According to DFT-r2SCAN, an O atom (neighbours Zn at 1.95 Å (which has 4 O), Zn at 1.99 Å (5 O), Zn at 2.13 Å (4 O), In at 2.14 Å (3 O); 3.32 Å from the defect) at an O vacancy holding one H (charge 0; as H on metal; the missing O was bonded to 1 In and 2 Ga; nearest metals In at 1.9 Å, Zn at 2.0 Å, In at 2.4 Å, In at 2.5 Å and Ga at 3.4 Å) in a-InGaZnO (In:Ga:Zn = 4:1:1) (remark: a learned potential made the glass; the structure isn't a minimum in HSE06; this form is never the stable one in HSE06) has a s-orbital spin population in the atom's PAW sphere of 0.004 electrons and a p spin population ρ$_p$ inside the atom's PAW sphere of 0.057 electrons.
At the HSE06 on r2SCAN geometries level, a Zn atom (neighbours O at 1.90, 1.91 and 2.01 Å; nearest metal Ga at 2.84 Å; 1.97 Å from the defect) at an O vacancy (charge +1; the missing O was bonded to 1 Ga and 2 Zn; nearest metals Ga at 1.8 Å, Zn at 2.0 Å, Zn at 2.4 Å, Zn at 3.5 Å and Zn at 3.7 Å) in a-InGaZnO (In:Ga:Zn = 1:1:2) (remark: a learned potential made the glass; this form is never the stable one in HSE06) shows a s-orbital spin population in the atom's PAW sphere of 0.019 electrons, a p spin population ρ$_p$ inside the atom's PAW sphere of 0.032 electrons and a local d spin magnetization in the PAW sphere of 0.016 electrons.
At the DFT-r2SCAN level, a Zn atom (neighbours O at 1.98, 2.08, 2.09 and 2.16 Å; nearest metal Zn at 2.75 Å; 1.79 Å from the defect) at an O vacancy (charge +1; the missing O was bonded to 2 Ga and 1 Zn; nearest metals Ga at 1.6 Å, Zn at 1.8 Å, Ga at 2.0 Å, Ga at 3.3 Å and Ga at 3.4 Å) in a-InGaZnO (In:Ga:Zn = 1:1:4) (remark: a learned potential made the glass; it may ionize in a larger cell; this form is never the stable one in HSE06) shows a s-orbital spin population in the atom's PAW sphere of 0.019 electrons, a p spin population ρ$_p$ inside the atom's PAW sphere of 0.017 electrons and a local d spin magnetization in the PAW sphere of 0.015 electrons.
At the DFT-r2SCAN level, a Ga atom (neighbours O at 1.78, 1.82 and 1.91 Å; nearest metal In at 3.09 Å; 1.77 Å from the defect) at an O vacancy (charge +1; the missing O was bonded to 2 In and 1 Ga; nearest metals In at 1.7 Å, Ga at 1.8 Å, In at 2.5 Å, Ga at 2.9 Å and Zn at 3.0 Å) in a-InGaZnO (In:Ga:Zn = 2:3:1) (remark: a learned potential made the glass; this form is never the stable one in HSE06) shows a s-orbital spin population in the atom's PAW sphere of 0.037 electrons, a p spin population ρ$_p$ inside the atom's PAW sphere of 0.069 electrons and a local d spin magnetization in the PAW sphere of 0.014 electrons.
According to HSE06 on r2SCAN geometries, an H atom (neighbours Ga at 1.59 Å (which has 3 O), Ga at 1.90 Å (5 O); nearest O at 2.58 and 2.66 Å) at an O vacancy holding one H (charge 0; as H on metal; the missing O was bonded to 3 Ga; nearest metals Ga at 1.8 Å, Ga at 2.0 Å, Ga at 2.1 Å, Ga at 3.2 Å and Ga at 3.4 Å) in non-crystalline Ga-Zn oxide of metal composition Ga:Zn = 5:1 (remark: a learned potential made the glass; it may ionize in a larger cell; this form is never the stable one in HSE06) has a s-orbital spin population in the atom's PAW sphere of 0.008 electrons.
At the LAK on r2SCAN geometries level, an O atom (neighbours Zn at 2.02 Å (which has 4 O), Zn at 2.07 Å (4 O), In at 2.16 Å (4 O), In at 2.19 Å (5 O); 2.82 Å from the defect) at an O vacancy (charge +1; the missing O was bonded to 2 In and 2 Zn; nearest metals In at 2.0 Å, Zn at 2.2 Å, Zn at 2.6 Å, In at 3.2 Å and In at 3.5 Å) in a-InGaZnO (In:Ga:Zn = 4:2:3) (remark: a learned potential made the glass; it may ionize in a larger cell; this form is never the stable one in HSE06) shows a s-orbital spin population in the atom's PAW sphere of 0.011 electrons and a p spin population ρ$_p$ inside the atom's PAW sphere of 0.064 electrons.
At the DFT-r2SCAN level, a Zn atom (neighbours O at 1.94, 1.97, 2.01 and 2.05 Å; nearest metal In at 2.96 Å; 4.77 Å from the defect) at an O vacancy (charge +1; the missing O was bonded to 1 In, 1 Ga and 1 Zn; nearest metals Ga at 2.0 Å, Zn at 2.0 Å, In at 2.9 Å, Ga at 3.1 Å and Ga at 3.2 Å) in a-InGaZnO (In:Ga:Zn = 1:2:1) (remark: a learned potential made the glass; this form is never the stable one in HSE06) shows a s-orbital spin population in the atom's PAW sphere of 0.003 electrons, a p spin population ρ$_p$ inside the atom's PAW sphere of 0.003 electrons and a local d spin magnetization in the PAW sphere of 0.001 electrons.
According to DFT-r2SCAN, an O atom (neighbours In at 2.09 Å (which has 5 O), In at 2.12 Å (5 O), In at 2.14 Å (6 O); 2.78 Å from the defect) at an O vacancy holding two H (charge +1; as H2; the missing O was bonded to 3 Ga; nearest metals Ga at 1.8 Å, Ga at 2.2 Å, Ga at 2.3 Å, Ga at 3.3 Å and In at 3.4 Å) in amorphous In-Ga oxide (In:Ga = 1:1) (remark: a learned potential made the glass; it may ionize in a larger cell; this form is never the stable one in HSE06) has a s-orbital spin population in the atom's PAW sphere of 0.006 electrons and a p spin population ρ$_p$ inside the atom's PAW sphere of 0.027 electrons.
At the DFT-r2SCAN level, an O atom (neighbours Ga at 1.87 Å (which has 4 O), Zn at 1.97 Å (4 O), Zn at 2.18 Å (3 O), In at 2.18 Å (4 O); 2.68 Å from the defect) at an O vacancy holding one H (charge 0; as H on metal; the missing O was bonded to 1 In and 3 Zn; nearest metals Zn at 1.7 Å, Zn at 1.9 Å, Zn at 2.6 Å, In at 2.7 Å and Ga at 3.2 Å) in amorphous-phase InGaZnO$_4$ (remark: a learned potential made the glass; this form is never the stable one in HSE06) shows a s-orbital spin population in the atom's PAW sphere of 0.007 electrons and a p spin population ρ$_p$ inside the atom's PAW sphere of 0.058 electrons.
At the DFT-r2SCAN level, a Zn atom (neighbours O at 1.97, 2.00, 2.05, 2.08 and 2.15 Å; nearest metal Zn at 2.78 Å; 4.03 Å from the defect) at interstitial H (charge 0; as H on metal; nearest metals Zn at 1.7 Å, Zn at 1.7 Å, Zn at 2.6 Å, Zn at 3.3 Å and Ga at 3.4 Å) in a-InGaZnO (In:Ga:Zn = 1:3:6) (remark: a learned potential made the glass; the structure isn't a minimum in HSE06; this form is never the stable one in HSE06) shows a s-orbital spin population in the atom's PAW sphere of -0.004 electrons, a p spin population ρ$_p$ inside the atom's PAW sphere of -0.003 electrons and a local d spin magnetization in the PAW sphere of 0.014 electrons.
At the HSE06 on r2SCAN geometries level, an O atom (neighbours Ga at 1.83 Å (which has 5 O), Zn at 1.88 Å (4 O), In at 2.12 Å (6 O); 2.44 Å from the defect) at interstitial H (charge 0; as H on metal; nearest metals Zn at 1.7 Å, Zn at 2.0 Å, In at 3.1 Å, Ga at 3.1 Å and Zn at 3.3 Å) in a-InGaZnO (In:Ga:Zn = 2:1:2) (remark: a learned potential made the glass; the structure isn't a minimum in HSE06; this form is never the stable one in HSE06) shows a s-orbital spin population in the atom's PAW sphere of 0.006 electrons and a p spin population ρ$_p$ inside the atom's PAW sphere of 0.152 electrons.
According to HSE06 on r2SCAN geometries, an O atom (neighbours Ga at 1.81 Å (which has 3 O), In at 2.11 Å (5 O), In at 2.16 Å (7 O); 2.25 Å from the defect) at an O vacancy holding one H (charge 0; as H on metal; the missing O was bonded to 3 In and 1 Ga; nearest metals In at 1.8 Å, In at 2.4 Å, Ga at 2.5 Å, In at 3.5 Å and In at 3.6 Å) in a-InGaZnO (In:Ga:Zn = 2:1:1) (remark: a learned potential made the glass; this form is never the stable one in HSE06) has a s-orbital spin population in the atom's PAW sphere of 0.005 electrons and a p spin population ρ$_p$ inside the atom's PAW sphere of 0.079 electrons.
At the HSE06 on r2SCAN geometries level, an H atom (neighbours Ga at 1.73 Å (which has 3 O), Zn at 1.83 Å (3 O), Ga at 2.13 Å (4 O); nearest O at 2.46 and 2.62 Å; H at 1.77 Å) at an O vacancy holding two H (charge +1; as two H on metals; the missing O was bonded to 2 Ga and 1 Zn; nearest metals Zn at 1.8 Å, Ga at 1.9 Å, Ga at 2.2 Å, Ga at 3.0 Å and Ga at 3.3 Å) in non-crystalline Ga-Zn oxide of metal composition Ga:Zn = 2:1 (remark: a learned potential made the glass; the structure isn't a minimum in HSE06; this form is never the stable one in HSE06) shows a s-orbital spin population in the atom's PAW sphere of 0.127 electrons.
At the LAK on r2SCAN geometries level, a Ga atom (neighbours O at 1.87, 1.88, 1.88, 1.99 and 2.07 Å; nearest metal Ga at 2.86 Å; 2.16 Å from the defect) at an O vacancy (charge +1; the missing O was bonded to 4 Ga; nearest metals Ga at 1.8 Å, Ga at 2.2 Å, Ga at 2.2 Å, Ga at 2.3 Å and Ga at 3.4 Å) in amorphous-phase Ga$_2$O$_3$ (remark: a learned potential made the glass; this form is never the stable one in HSE06) shows a s-orbital spin population in the atom's PAW sphere of 0.001 electrons, a p spin population ρ$_p$ inside the atom's PAW sphere of 0.000 electrons and a local d spin magnetization in the PAW sphere of 0.003 electrons.
According to LAK on r2SCAN geometries, an O atom (neighbours Ga at 1.81 Å (which has 4 O), Zn at 1.90 Å (4 O), Zn at 1.95 Å (3 O); 2.83 Å from the defect) at an O vacancy (charge +1; the missing O was bonded to 1 Ga and 3 Zn; nearest metals Zn at 1.4 Å, Zn at 2.1 Å, Zn at 2.2 Å, Ga at 2.3 Å and Zn at 3.4 Å) in non-crystalline Ga-Zn oxide of metal composition Ga:Zn = 1:5 (remark: a learned potential made the glass; this form is never the stable one in HSE06) has a s-orbital spin population in the atom's PAW sphere of 0.004 electrons and a p spin population ρ$_p$ inside the atom's PAW sphere of 0.043 electrons.
According to LAK on r2SCAN geometries, a Ga atom (neighbours O at 1.85, 1.86 and 1.87 Å; nearest metal Zn at 2.56 Å; 2.63 Å from the defect) with the most spin in its sphere at an O vacancy holding one H (charge 0; as H on metal; the missing O was bonded to 1 Ga and 2 Zn; nearest metals Zn at 1.4 Å, Zn at 2.0 Å, Ga at 2.6 Å, Ga at 3.2 Å and Zn at 3.5 Å) in non-crystalline Ga-Zn oxide of metal composition Ga:Zn = 1:2 (remark: a learned potential made the glass; this form is never the stable one in HSE06) has a s-orbital spin population in the atom's PAW sphere of 0.075 electrons, a p spin population ρ$_p$ inside the atom's PAW sphere of 0.094 electrons and a local d spin magnetization in the PAW sphere of 0.015 electrons.